DFT results

| compound | symmetry | case | method | remark | result |
|---|---|---|---|---|---|
| IGZO | P2/m, monoclinic | Se substituting for O (Se_O), Ga and Zn ordered in rows, charge +1, spin 1/2, on the O site with 2 Ga and 2 Zn at a mean 2.03 Å, about Cs symmetry, nucleus: In with 6 O at 2.13 to 2.25 Å, 4.65 Å from the atom with the most spin, mean of 2 alike | PBEsol on HSE06 geometries | this charge is never the stable one | CQ(¹¹⁵In) 199 MHz; integrated spin magnetization in the atom's Voronoi volume 0.000 electrons |
| the reaction Rh(EtCp)* + H* → Rh* + EtCpH* on Rh(211) | - | EtCpH: 1-ethylcyclopentadiene | rev-vdW-DF2 | the saddle is only one stage's, and another may be higher; DFT didn't follow the whole path; the saddle is mainly another motion than the bond's breaking | dTS(Rh-C), breaking bond 2.65 Å; forming C-H bond distance at the TS 1.14 Å; ν_imag of the transition state (magnitude, slab frozen) 40 1/cm; Q_ads^TS (Bader, net) -0.10 e; zero-point energy correction to the forward activation energy 0.09 eV |
| Cl-adsorbed Ru(0001) (θ = 1.3 Cl/nm², initially adsorbate-free surface) | - | reaction 1/2 Cl2(g) → Cl(surface), A = 0.76 nm² per surface cell | RPBE//r2SCAN+rVV10 | r2SCAN+rVV10 missed its lab check | mean ΔE_rxn from zero up to this coverage -2.04 eV |
| H-saturated Si(111) (one H bonded to each top Si atom) after 6.9 H per nm² has been adsorbed | - | removal of one surface atom as SiH2(g), A = 1.15 nm² per surface cell | HSE06//r2SCAN+rVV10 | not checked against measurements; a rebuilt layer, which a real surface needn't reach; an upper bound | minimum removal energy over the sites sampled, any ligands coming from the surface 2.23 eV |
| freestanding (100)-oriented antipolar Pbca ZrO2 thin film with a thickness of 6 cation layers | - | orientation given for a 10.1 × 5.3 × 5.1 Å bulk cell, each surface carrying 2 adsorbed HF per 27 Å² | PBEsol on r2SCAN+rVV10 geometries | not checked against measurements; sensitive to the arrangement of H | vacuum-level difference ΔE_vac between the two sides (absolute value) 0.00 eV |
| the reaction Al(CH3)2F* → Al(CH3)F* + CH3* on Al-terminated RuAl(100) | - | - | harmonic transition-state theory on r2SCAN+rVV10//rev-vdW-DF2 | the same calculation in rev-vdW-DF2 missed its lab check on barriers; the saddle has no imaginary mode on a rigid slab | log10(kf/s⁻¹) at 200 °C 3.6; log10(kf/s⁻¹) at 300 °C 5.2; log10(kf/s⁻¹) at 400 °C 6.3; lg(k_rev/s⁻¹) at 300 °C, site-normalised, unit coverages 10.0; log10 of the probability of reaction per surface impingement from the gas at 300 °C 0.0 |
| clean Si(001)-2×1 | - | reaction SiHCl3(g) → SiCl3* + H* (dissociative adsorption) at the two atoms of one dimer (bare Ge and bare Ge), 2.36 nm² cell | HSE06-D3(BJ)//r2SCAN+rVV10 | r2SCAN+rVV10 missed its lab check on barriers | surface reaction barrier from the adsorbed reactant, E_act 0.67 eV; ETS − E(separated reactants) 0.05 eV; backward reaction barrier 2.08 eV; overall kinetic barrier (largest cumulative energy climb between any state and a later one) 0.67 eV |
| reaction CH2FI(g) + e⁻ → CH2F⁺(g) + I⁻(g) + e⁻ | - | - | r2SCAN-D4//ωB97X-D3(BJ) | not checked against measurements | thermochemical threshold Eth(0 K) 8.40 eV |
| Si–O bond cleavage in Si(OSiH3)3-OH (SiO2 cluster model) by HF with H3PO4 in aqueous solution | - | 3 additional explicit water molecules, 1 M preassociated etchant, associative pathway | LC-ωPBE-D3(BJ)/SMD//B3LYP-D4 | this method missed its lab check | free energy of the pre-reaction complex with respect to the isolated reactants at 25 °C 16.4 kJ/mol; Gibbs free energy difference ΔG at 25 °C of transition state 1 (Si-F formation accompanied by H transfer) with respect to the sum of the isolated reactants 55.6 kJ/mol; G(first intermediate, adduct) − G(separated reactants) at 25 °C 48.8 kJ/mol; ΔG(separated reactants → adduct Int2) at 25 °C 42.0 kJ/mol; relative Gibbs energy of intermediate 3 (adduct, 25 °C, separated reactants = 0) 36.6 kJ/mol; G_rel of the 4th TS (Si–O bond-breaking step, 25 °C, separated reactants as reference) 42.1 kJ/mol |
| NEt3 adsorbed on Co(0001), with a full layer of H in fcc hollows | - | molecular adsorbate, areal density 1.19 nm⁻² | r2SCAN+rVV10 | not checked against measurements | E_slab+ads − E_slab − E_ads,free -0.61 eV |
| gallium antimonide | F-43m, cubic | Tl_Ga at the (110) APB, charge state 0 | PBEsol on rescaled r2SCAN geometries (VASP) | not checked against measurements | E_seg at the site nearest the fault plane, negative for binding -0.065 eV |
| [Sn(HO2)3(OH)3]2- (solvent: water) | - | octahedral, singlet, ligand bound by 3 O, protonated at O ×3; ligand, in any protonation state: peroxide | ωB97M-V/SMD//B3LYP-D4 with no outer waters | - | HOMO energy -9.000 eV; LUMO level (possibly a diffuse orbital) 0.669 eV; ΔE_solv (continuum model) -834.7 kJ/mol; magnitude of the dipole moment with the center of mass as origin 4.99 D |
| polar Pca2₁ phase of ZrO2 with 6.25 cat.% Gd and compensating vacancies on 1.56% of O sites | - | (111) film, +2% epitaxial strain, one Zr30Gd2O63 SQS supercell | r2SCAN+rVV10 | - | average effective coordination number of Gd 6.9; mean bond length around Gd 2.337 Å; average effective coordination number of Zr 6.5; mean bond length around Zr 2.151 Å; average effective coordination number of O 3.3; mean bond length around O 2.158 Å |
| an isolated pair of neutral Al and Br atoms | - | lowest electronic state found, head-on collision, by centre-of-mass energy | scalar-relativistic r2SCAN | not checked against measurements | turning-point distance for a collision energy of 1 eV 1.672 Å; turning-point distance for a collision energy of 3 eV 1.610 Å; turning-point distance for a collision energy of 10 eV 1.466 Å; turning-point distance for a collision energy of 30 eV 1.254 Å; turning-point distance for a collision energy of 100 eV 0.955 Å; turning-point distance for a collision energy of 300 eV 0.710 Å |
| Σ83(735)[11-2] symmetric tilt grain boundary in fcc copper | - | - | RPBE | the same calculation in r2SCAN missed its lab check | EGB 0.806 J/m² |
| GaN(0001) with co-adsorbed H on surrounding sites | - | reaction InCH3(g) + NH2* → NH(InH(CH3))* (insertion in a surface bond) at a surface Ga atom, 75% H coverage of the top-layer atoms, H bonded to a neighbouring Ga, lateral cell area 1.05 nm² | rev-vdW-DF2//r2SCAN+rVV10 | not checked against measurements; the surface rearranged as it relaxed | surface reaction barrier from the adsorbed reactant, E_act 2.90 eV; ETS − E(separated reactants) 0.57 eV; backward reaction barrier 1.67 eV |